First-principles data

amorphous In-Ga oxide (In:Ga = 2:1), Ga atom (bonded to 4 O at 1.83 to 1.85 Å), defect-free, quenched sample 4
functional: r2SCAN with semicore states
remark: such values missed their lab check; a learned potential made the glass
gallium-71 quadrupolar coupling C_Q: 15.0 MHz

Ge_2Si≡Ge• near SiO₂ on relaxed Si₀.₂₅Ge₀.₇₅(001), 0.5 Å into the Si0.25Ge0.75 from interface 2, total charge -1, reaction: Ge-H + H in a bond of the channel → bare Ge + H2
functional: HISS
remark: one path at one site in one model; the bonds that change differ from those named; the products have a lower arrangement; the same calculation in HSE06 missed its lab check
backward barrier: 0.45 eV
reaction energy (negative = exothermic): 0.86 eV

V_Ga in the near-interface region of an amorphous Al₂O₃/amorphous InGaZnO₄ heterostructure, in the amorphous InGaZnO₄, 2.2 Å away from interface 1
functional: r2SCAN
remark: one site in one model; the glass itself may hold the carrier; includes a wider rearrangement of the stack; an unsure charge correction; the same calculation in HSE06 missed its lab check
defect level (+1/-1) above EV of a-InGaZnO₄: 0.66 eV
defect level (0/-1) above EV of a-InGaZnO₄: 0.58 eV

amorphous mixed oxide of indium, gallium and zinc in the atomic proportions 3:1:2, In atom (bonded to 5 O and 1 H; to 6 O without the defect; 1.88 Å from the defect) at an O vacancy holding two H (charge 0; as two H on metals; the missing O was bonded to 1 In and 2 Zn; nearest metals Zn at 2.0 Å, In at 2.0 Å, Zn at 2.3 Å, In at 3.2 Å and Ga at 3.5 Å)
functional: r2SCAN
remark: such values missed their lab check, which had only other elements; a learned potential made the glass
¹¹⁵In C_Q: -205 MHz
electric field gradient asymmetry parameter: 0.26

the reaction SiH3Cl* → SiH3* + Cl* on Si-terminated TaSi2(10-12) precovered with 7.9 Br per nm², 1.53 nm² cell
functional: harmonic transition-state theory on optB88-vdW//rev-vdW-DF2
remark: the same calculation in rev-vdW-DF2 missed its lab check on clean surfaces' barriers; the surface itself rearranges; an adsorbed state may be short-lived; the layer has a lower arrangement that the search missed; the layer rearranges into a higher form than its reference, and a lower one may exist; may include a further rebuilding of the surface
log10 of the rate constant of the forward reaction in s⁻¹ at 200 °C: -12.1
log10 of the rate constant of the forward reaction in s⁻¹ at 300 °C: -8.3
log10 of the rate constant of the forward reaction in s⁻¹ at 400 °C: -5.7

ferroelectric orthorhombic hafnia, complex of Hf-site Zr and an O self-interstitial, charge state -1, total spin 1/2, approximate point group C1
functional: r2SCAN on HSE06 geometries
remark: this charge is never the stable one; the electron may be partly the host's own
total spin population on the Hf atoms: -0.03 electrons
total spin population on the O atoms: 1.00 electrons
total spin population on the Zr atoms: 0.02 electrons

hexagonal TaN (tantalum nitride) in P-62m, no. 189, P bound to the Ta vacancy, lowest-energy Ta site, P coordinated to 3 N
functional: RPBE on rescaled r2SCAN geometries
remark: not checked against measurements; the small cell strains the interstitial, raising its energy; includes the vacancy's move to another kind of site
Eb of interstitial P to the vacancy (no ZPE, Eb > 0 for attraction): 3.04 eV
Eb(P–vacancy) for interstitial P (positive = bound, incl. r²SCAN ZPE): 3.06 eV

4H-silicon carbide in P6₃mc, no. 186, complex of Si-site Be and C-site F, 4H polytype, charge 0, spin 1/2, on the hexagonal site of Si and the quasi-cubic site of C, about C1 symmetry, nucleus: Si with 4 C at 1.88 to 1.89 Å, 2.91 Å from the atom with the most spin
functional: HSE06
remark: this charge is never the stable one
atomic spin population (Voronoi partitioning): 0.024 electrons
local s-channel spin population (PAW-sphere projection): 0.004 electrons
p contribution to the site's PAW-sphere spin magnetisation: 0.004 electrons
d contribution to the site's PAW-sphere spin magnetisation: 0.006 electrons

AlH(CH₃)₂* → AlH(CH₃)* + CH₃* on Ru-precovered, Al-terminated RuAl(100) (22.3 Ru/nm²), surface cell area 1.07 nm²
functional: harmonic transition-state theory on RPBE//rev-vdW-DF2
remark: a bond is so stretched that an adsorbate may be little more than its pieces; the program warned about an electronic state; an adsorbed state may be short-lived; it may split as it lands; the layer has a lower arrangement that the search missed; the layer is metastable; further bonds break past the saddle
log10 of the rate constant of the forward reaction in s⁻¹ at 200 °C: 12.1
log10 of the rate constant of the forward reaction in s⁻¹ at 300 °C: 12.3
log10 of the rate constant of the forward reaction in s⁻¹ at 400 °C: 12.4

gas-phase dissociation C5Me5H → C5Me5 + H, parent molecule: pentamethylcyclopentadiene
functional: CCSD(T)//ωB97X-D3(BJ)
remark: not checked against measurements
0 K bond dissociation energy: 3.38 eV

bare Ru(0001) slab, C atom (bonded to H, 2 C and Co, and to Ru of the surface; one of 4 alike) of intact adsorbed CoCp2, coverage 0.99 × 10¹⁴ cm⁻²
functional: r2SCAN ΔSCF on r2SCAN+rVV10 geometries
remark: its lab check passed, but had no case like this; may be in another magnetic state
C 1s core-level binding energy relative to EF (calibrated against one experimental peak): 284.40 eV

post-reaction complex of the ligand exchange SiH₂I₂ + Al(C₂H₅)₃ → SiH₂ICH₂CH₃ + Al(C₂H₅)₂I in the gas phase, S = 0
functional: ωB97X-D3(BJ)
Si-I bond length (bond that breaks during the reaction): 3.91 angstrom
Si–I Mayer BO (bond cleaved in the reaction): 0.03
Al-C bond length (bond that breaks during the reaction): 4.12 angstrom
Al–C Mayer BO (bond cleaved in the reaction): 0.00
Si–C distance (bond formed in the reaction): 1.86 angstrom
Si–C Mayer BO (bond made in the reaction): 1.10

cubic Ni (nickel) in Fm-3m, no. 225, freestanding 1 nm thick membrane with (111) surface orientation, made, 5-layer slab
functional: r2SCAN on rescaled PBEsol geometries
remark: not checked against measurements
formation energy per atom relative to the parent bulk crystal at 0 K: 0.273 eV atom⁻¹
excess energy normalized by the nominal surface area at 0 K: 2.09 J m-2

non-crystalline In-Zn oxide of metal composition In:Zn = 2:1, O atom (neighbours Zn at 1.91 Å (which has 4 O), Zn at 1.94 Å (4 O), In at 2.13 Å (6 O)), quenched configuration 3, free of defects, after an energy-lowering rearrangement, broadening width 1 eV, measured ZnO peak used as the energy calibration standard
functional: r2SCAN with half a core hole
remark: not checked against measurements; a learned potential made the glass
O K-edge absorption cross section at the 1st of 2 peaks: 1.21 Mb
O K-edge absorption cross section at the 2nd of 2 peaks: 0.91 Mb

hexagonal TiSi₂ (titanium disilicide) in P6₂22, no. 180, C40-type, [10-10] tensile loading, transverse and shear stresses relaxed
functional: r2SCAN
volume strain εV in tension at ε = 15%: 10.9 %

adsorbed W atom on the Si termination of C11b WSi₂(112), most stable rearrangement of the surface atoms found with 1×1 periodicity
functional: r2SCAN
remark: not checked against measurements; its lowest form is W on Si's site plus Si adatom; a lower path may exist; may depend on the cell's size; uses lower magnetic states in which it wasn't relaxed; this form of the face wouldn't be stable in equilibrium
hTST prefactor for jumps in the [11-1] direction: 220 THz
magnitude of the imaginary frequency at the saddle point, along [11-1]: 2.5 THz

zircon-type ZrSiO₄, complex of O-site F and O-site N, lowest formation energy configuration for each q
functional: HSE06
remark: the supercell may bias an open shell's anisotropy; not checked against measurements
variation in defect formation energy with Fermi level at the top of the valence band, charge state +1, isotropic volume change of -1.5%: 83 meV
variation in defect formation energy with Fermi level at the top of the valence band, charge state +1, isotropic volume change of +1.5%: -82 meV
ΔE_form (-2% biaxial strain, (001) plane, q = +1, EF at VBM): 144 meV
ΔE_form (+2% biaxial strain, (001) plane, q = +1, EF at VBM): -112 meV
change in defect formation energy at -1% strain under uniaxial stress along [100] for charge state +1, most favorable orientation, Fermi level at the VBM: -26 meV
change in defect formation energy at +1% strain under uniaxial stress along [100] for charge state +1, most favorable orientation, Fermi level at the VBM: -90 meV

HfF4(100) with one added HfF4 unit, ligand transfer F* + HCl → Cl* + HF, which hands Cl to the added Hf atom (originally bonded to 6 F), 1.52 nm² cell
functional: HSE06-D3(BJ)//r2SCAN+rVV10
remark: not checked against measurements
energy of the lowest-energy bound state located relative to the separated reactants: -0.70 eV
ΔEr from the lowest-energy bound state found to the separated products: 0.88 eV

wurtzite gallium nitride, complex of Ga-site Sc and a N self-interstitial, charge +2, Cs symmetry, local vibrational mode: the 2nd highest of 3, in a phonon gap
functional: HSE06 at r2SCAN's lattice
remark: its lab check passed, but had no case like this
harmonic frequency ω: 444 cm-1

cubic Al₈SbAs₇ in F-43m, no. 216, Al-site Mn, ordered-alloy host, Wyckoff position 16e, coordinated by 3 As and 1 Sb (mean bond length 2.49 Å)
functional: r2SCAN with HSE06 band edges
remark: a further charge may be stable; this method missed its lab check
maximum stable charge state: 0.00 e
q_min (lowest stable charge state): -1 e

hydroxylated hexagonal La2O3(0001), with 10.0 OH per nm², Ta atom (in C8H24N4Ta; bonded to 4 N, and to 2 O of the surface) of the adsorbed product of the step O-H* + Ta(NMe2)5 → O-Ta(NMe2)4* + HNMe2, coverage 0.83 per nm²
functional: r2SCAN ΔSCF on r2SCAN+rVV10 geometries
remark: not checked against measurements; one of several forms of this termination; the surface is metastable, as it has a lower form; the product may have lower forms; a little less sure, as it converged slowly; less sure for a transition metal in a compound
core-level Ta 4f7/2 binding-energy shift relative to Ta bonded to 5 N in gaseous Ta(NMe2)5: -1.00 eV
final-state (screening) part of the Ta 4f7/2 shift (relative to Ta bonded to 5 N in gaseous Ta(NMe2)5): -0.76 eV

hydroxylated β-Ga₂O₃(010) (5.8 terminal OH/nm², 5.8 bridging OH/nm²), Hf atom (in C8H26HfN4; bonded to 4 N, and to 2 O of the surface) of reacted Hf(NMe2)4 (turned into C8H26HfN4 (with H2 from the slab, on O)), coverage 0.73 × 10¹⁴ cm⁻²
functional: PBEsol ΔSCF on r2SCAN+rVV10 geometries
remark: not checked against measurements; other products may be lower; less sure for a transition metal in a compound
Hf 4f7/2 core-level shift referenced to Hf bound to 4 N in gaseous TDMAH: 1.09 eV

antipolar Pbca phase of ZrO₂ with Zn and Mo substituted on 3.12% and 3.12% of the cation sites, respectively, no applied stress, one SQS realization with cell contents Zr₃₀ZnMoO₆₄
functional: r2SCAN+rVV10
remark: not checked against measurements
ΔE relative to the polar Pca2_1 phase: -12.8 meV per formula unit

hexagonal NbSi₂ (niobium disilicide) in P6₂22, no. 180, Si-site Bi, element-rich limits at μi = μi(pure element) or where a vacancy formation energy reaches zero, other compounds neglected
functional: r2SCAN
remark: not checked against measurements
dissolution energy of Bi from bulk Bi (Nb-rich): 2.18 eV
dissolution energy of Bi from bulk Bi (Si-rich): 2.98 eV

α-cristobalite SiO₂(101) surface with 4.9 single silanol groups per nm², band of the O-H stretch of weakly hydrogen-bonded OH bonded to Si (the higher in wavenumber of 2 such; 2 modes per cell) at the reacting site before the step Hf-O-H* + ZrCl4 → Hf-O-ZrCl3* + HCl (earlier: HfCl4 binds at O-H and loses Cl as HCl, then H2O replaces the grafted group's Cl with OH, releasing HCl (three times)), cell area 1.6 nm²
functional: PBEsol
remark: not checked against measurements
integrated IR absorption intensity per cell, polarised along the surface normal: 13 km/mol

zinc-blende ZnS in F-43m, Sc on Zn's site, net spin 0 μB at charge +1 and 1 μB at charge 0
functional: DD-r2SCAN
trap level Et − Ev (+/0): 3.25 eV
trap depth Ec − Et (+/0): 0.68 eV
lab value: ZnS (phase not stated): defect level below the conduction band = 0.35 eV (for Sc, donor, Zn site), defect level below the conduction band = 0.35 eV (for Sc, donor, on Zn site)

LiF (100) surface, ligand transfer F* + PCl3 → Cl* + PFCl2, which hands Cl to a top Li atom (originally bonded to 5 F), 1.18 nm² surface cell
functional: r2SCAN+rVV10
remark: the saddle covers only part of the step
interatomic Cl-Li distance in the activated complex (bond made by the reaction): 2.32 angstrom
interatomic P-F distance in the activated complex (bond made by the reaction): 1.76 angstrom
P-Cl separation at the saddle point (bond broken in the reaction): 2.92 angstrom
F–Li separation at the saddle point (shortest of 5 bonds broken in the reaction): 2.25 angstrom
F–Li separation at the saddle point (longest of 5 bonds broken in the reaction): 2.87 angstrom
lower-bound estimate of the imaginary harmonic frequency at the transition state: 61 cm-1

gas-phase ion-pair formation e⁻ + La(NH2)(OEt)2 → La(OEt)2⁺ + NH2⁻ + e⁻
functional: r2SCAN-D4//ωB97X-D3(BJ)
remark: not checked against measurements
thermochemical threshold at 0 K: 7.83 eV

cubic ZrN (zirconium nitride) in Fm-3m, no. 225, randomly distributed substitutional S on N sites, defect-to-lattice-site ratio 12.0:100, corresponding to 24% of the nitrogen positions
functional: r2SCAN on PBEsol geometries
density of states at the Fermi level: 0.35 states/(eV atom)

elementary step SiH₃CH₃* → SiH₂CH₃* + H* on RuSi(110) (CsCl structure, Ru/Si termination) precovered with 7.2 Cl nm⁻², surface cell area 0.97 nm²
functional: harmonic transition-state theory on optB88-vdW//rev-vdW-DF2
remark: the same calculation in rev-vdW-DF2 missed its lab check on clean surfaces' barriers; the surface itself rearranges; the layer rearranges into a higher form than its reference, and a lower one may exist
log10 of the backward rate constant in site⁻¹ s⁻¹ at 300 °C and unit coverages: 10.2
log10 of the reactive uptake coefficient at 300 °C, excluding site blocking by the layer: -0.6

the aqueous cleavage of the Si-H bond of Si(SiH3)3-H (a cluster model of silicon) by F⁻, no further explicit waters, etchant at 1 mol/L, associative path
functional: ωB97M-V/SMD//B3LYP-D4
remark: this method missed its lab check; with so few waters the separated reactants lie too high, so the etchant seems too reactive
electronic energy change on forming the reactant complex from the isolated reactants: -33.1 kJ/mol
electronic energy of the intermediate (IM, adduct) relative to the separated-reactant asymptote: -49.6 kJ/mol
electronic energy of the product complex relative to the isolated reactants: 54.8 kJ/mol

the aqueous conversion of [Ag(NO3)2(H2O)2]⁻ (roughly seesaw, singlet, ligand bound by 2 O) to [Ag(NO3)2(H2O)]⁻ (seesaw, singlet, ligand bound by 3 O), balanced by liquid water; ligand, in any protonation state: nitrate
functional: ωB97M-V/SMD//B3LYP-D4 with no outer waters
remark: not checked against measurements
standard ΔG at 25 °C: -10.8 kJ/mol